Calculated properties

crystal	symmetry	system	theory	remark	result
Ti	P63/mmc, No. 194	freestanding 1.16-nm-diameter nanowire oriented along the [2-1-10] direction, periodic cell containing 18 atoms	PBEsol on rescaled r²SCAN geometries	not checked against measurements; partly reconstructed from the ideal cut	excess energy over the bulk crystal (0 K) 0.796 eV/atom; excess energy per nominal surface area (0 K) 2.19 J/m²
gaseous Cr(tmeda)(BH4)2	-	from the crystal with space group C2/c, 2 formula units per primitive cell	rev-vdW-DF2	-	dipole moment 11.56 D; lowest harmonic wavenumber 46 cm-1; mean Cr-N bond length 2.173 Å; mean Cr-B bond length 2.349 Å
ordered Mg0.25Zn0.75Se	P-43m, No. 215	interstitial Ag (Ag_i), ordered alloy, elemental reference states for all atomic chemical potentials	hybrid DFT (HSE06)	a lower state may be missing; not checked against measurements	formation energy with Fermi level in mid gap 1.36 eV; most stable charge with Fermi level in mid gap 1 e; formation energy with Fermi level at valence band top (charge +1) 0.04 eV
monoclinic P21/c Hf0.5Zr0.5O2 with 6.25% cation-site Na doping and 4.69% of O sites vacant for charge compensation	-	unstressed, disorder represented by a single Hf15Zr15Na2O61 quasirandom cell	r²SCAN+rVV10	-	mean Born effective charge of Na 1.11 e; mean Born effective charge of Hf 5.08 e; mean Born effective charge of Zr 5.16 e; mean Born effective charge of O -2.55 e
hydroxylated β-Ga2O3(010), with 5.8 terminal OH and 5.8 bridging OH per nm²	-	reaction OH* + phenol → OPh* + H2O (surface group's replacement), 1.37 nm² cell	transition-state theory on r²SCAN+rVV10	not checked against measurements; the barrier may be largely the molecule's release from another site; the products lie above the transition state	log10 of the rate constant of crossing the barrier in s⁻¹ (from the adsorbed state, 100 °C) 6.1; log10 of the rate constant of crossing the barrier in s⁻¹ (from the adsorbed state, 200 °C) 7.5; log10 of the rate constant of crossing the barrier in s⁻¹ (from the adsorbed state, 300 °C) 8.5; log10 of the rate constant of crossing the barrier in s⁻¹ (from the adsorbed state, 400 °C) 9.1
reaction Rh(C2H4)2(Cp)* → Rh(C2H4)2* + (Cp)* on Rh(111) precovered with 5.1 O per nm²	-	1.57 nm² surface supercell	RPBE//rev-vdW-DF2	the clean surface's value is doubtful; only an estimate, as no saddle converged	energy of the transition state less that on the clean surface, both relative to the gas 0.77 eV
P	Cmce, No. 64	brittle cleavage parallel to the (001) crystallographic plane, A17 structure, setting a < c < b, interplanar spacing at the cut 0.76 Å	r²SCAN+rVV10	not checked against measurements	relaxed work of separation (both faces together, in the 1×1 cell) 1.903 J/m²; rigid work of separation (both faces together, unrelaxed) 2.01 J/m²; peak traction (in rigid separation) 11.9 GPa; opening at the peak traction 0.8 Å; rigid work of separation per broken bond 2.21 eV
INT1 of neutral hydrolysis of the Si-N bond in the Si₃N₄ cluster model SiF3-N(SiH3)2 in water	-	4 further explicit waters, in pure water, associative path; at this point: adduct	ωB97M-V/SMD//B3LYP-D4	-	Si-N Wiberg bond order (bond to the leaving group) 0.74; intrinsic atomic orbital charge on the central Si 1.97 e; intrinsic atomic orbital charge on the leaving N -1.33 e; Si-O Wiberg bond order (new bond) 0.56
HF-mediated Si–N bond cleavage in the Si(NH2)3-NH2 cluster model of SiN_x in water	-	2 additional explicit water molecules, 1 M etchant, associative mechanism	ωB97M-V/SMD//B3LYP-D4	this method missed its lab check; ωB97M-V's Si-N barriers are far below those from measured etch rates	gas-phase electronic part of the Gibbs energy barrier at 25 °C -4.2 kJ/mol; continuum solvation part of the Gibbs energy barrier at 25 °C 31.9 kJ/mol; zero-point part of the Gibbs energy barrier at 25 °C -10.3 kJ/mol; thermal enthalpy part of the Gibbs energy barrier at 25 °C 2.6 kJ/mol; entropic (-TΔS) part of the Gibbs energy barrier at 25 °C -5.7 kJ/mol
the transition state of the gas-phase protolysis Sc(Me-amd)Cp2 + CH3OH → Sc(Me-amd)(CH3O)Cp + CpH	-	singlet path; Me-amd: N,N'-dimethylacetamidinate	ωB97X-D3(BJ)	-	Sc-C distance (breaking bond) 2.61 Å; Sc-C Mayer bond order (breaking bond) 0.60; H-O distance (breaking bond) 1.33 Å; H-O Mayer bond order (breaking bond) 0.31; Sc-O distance (forming bond) 2.04 Å; Sc-O Mayer bond order (forming bond) 0.58
orthorhombic-phase (100) Hf0.5Zr0.5O2 on top of a-SiO2	-	Hf atom (bonded to 6 O at 2.02 to 2.34 Å; 2.1 Å from the defect's centre; 6.3 Å into the orthorhombic Hf0.5Zr0.5O2 from the interface) at an O vacancy (charge -2; 5.9 Å into the orthorhombic Hf0.5Zr0.5O2 from the interface) in a stack	PBEsol ΔSCF on HSE06 geometries	atoms' shifts narrowly missed their lab check; one small model of the interface; the alloy is an ordered stand-in; the frozen core made Hf's shifts 21% too large in test molecules	core-level Hf 4f binding-energy shift (relative to the mean line inside the orthorhombic Hf0.5Zr0.5O2 without the defect) -0.92 eV; initial-state part of the Hf 4f shift (relative to the mean line inside the orthorhombic Hf0.5Zr0.5O2 without the defect) -0.33 eV; final-state (screening) part of the Hf 4f shift (relative to the mean line inside the orthorhombic Hf0.5Zr0.5O2 without the defect) -0.59 eV
gaseous W(NtBu)(NMe2)2	-	name: (tert-butylimido)bis(dimethylamido)tungsten	binary-encounter-Bethe (BEB) theory on G0W0 levels//ωB97X-D3(BJ)	not checked against measurements	total electron-impact ionization cross section at 50 eV 37.6 Å²; total electron-impact ionization cross section at 70 eV 39.1 Å²; total electron-impact ionization cross section at 100 eV 37.6 Å²; total electron-impact ionization cross section at 200 eV 29.4 Å²; total electron-impact ionization cross section at 500 eV 17.1 Å²; total electron-impact ionization cross section at 1000 eV 10.3 Å²